[PET-OMat-S (machine-learned potential)] Cd2InPN4 (space group Pmn21): B0 = 131 GPa
[hybrid DFT (HSE06)] NiCu2Ag2 (space group Cm): B0 = 119 GPa
[DFT-PBEsol] Sr2Mn2OS2F2 (space group I4/mmm): B0 = 72 GPa
[DFT-PBEsol] Zr3WIn2C2 (space group P3m1): B0 = 147 GPa
[hybrid DFT (HSE06)] Cu5InTe (space group P4/mmm): B0 = 88 GPa
[DFT-PBEsol] MnNb (space group Pm-3m): B0 = 241 GPa
[PET-OMat-S (machine-learned potential)] TiCo3Zn2 (space group P4/mmm): B0 = 158 GPa
[DFT-PBEsol] MgInGa4O8 (space group F-43m): B0 = 168 GPa
[PET-MAD-S 1.6 (machine-learned potential)] Ag2Cu3Al2 (space group C2/m): B0 = 115 GPa
[vdW-DF-cx] Ba2AuCu (space group Fm-3m): B0 = 41 GPa
[DFT-PBEsol] TaNb2N5 (space group Cmc2_1): B0 = 241 GPa
[PET-OMat-S (machine-learned potential)] CoP2O6 (space group P-31m) (remark: not the ground state): B0 = 177 GPa
[MACE-MPA-0 (machine-learned potential)] In2AlN2Sb (space group P3m1) (remark: doubtful: the cell is unstable against strain in DFT): B0 = 48 GPa
[PET-OMat-S+D3(BJ) (machine-learned potential)] Ga2Al2BP5 (space group R3m): B0 = 95 GPa
[PET-OMat-S (machine-learned potential)] ZrPtPdZn (space group I-4m2): B0 = 152 GPa
[PET-MAD-S 1.6 (machine-learned potential)] WTiSiN (space group Pmm2): B0 = 223 GPa